Simulation summary

PBEsol on r2SCAN geometries predicts that vacancy-mediated migration of zinc in tantalum disilicide (P6222) (on the Si sublattice, in a pair with one Si vacancy) (remark: the same calculation in r2SCAN missed its lab check) has an Ea for diffusion at constant cv of 0.87 eV.
optB86b-vdW on r2SCAN geometries predicts that vacancy-mediated migration of zinc in scandium trialuminide (Pm-3m) (on the Al sublattice, in a pair with one Al vacancy) (remark: the same calculation in r2SCAN missed its lab check) has an Ea for diffusion at constant cv of 1.00 eV.
optB86b-vdW on r2SCAN geometries gives vacancy-mediated migration of platinum in ruthenium aluminide (Pm-3m) (on the Al sublattice, in a pair with one Al vacancy) (remark: the same calculation in r2SCAN missed its lab check; a lower, disordered structure isn't counted; a structure wasn't relaxed in its final electronic state; an upper bound; the vacancy wasn't relaxed in its final electronic state) an Ea for diffusion at constant cv of 2.83 eV.
PBEsol on r2SCAN geometries gives vacancy-mediated migration of copper in titanium trialuminide (I4/mmm) (on the Al sublattice, in a pair with one Al vacancy) (remark: the same calculation in r2SCAN missed its lab check) an Ea for diffusion at constant cv of 1.10 eV.
PBEsol on r2SCAN geometries gives vacancy-mediated migration of copper in molybdenum phosphide (P-6m2) (on the Mo sublattice, in a pair with one Mo vacancy) (remark: the same calculation in r2SCAN missed its lab check; a structure wasn't relaxed in its final electronic state; a saddle isn't fully relaxed) an Ea for diffusion at constant cv of 3.77 eV.
optB86b-vdW on r2SCAN geometries predicts that vacancy-mediated migration of lithium in zirconium mononitride (Fm-3m) (on the Zr sublattice, in a pair with one Zr vacancy) (remark: the same calculation in r2SCAN missed its lab check) has an Ea for diffusion at constant cv of 3.42 eV.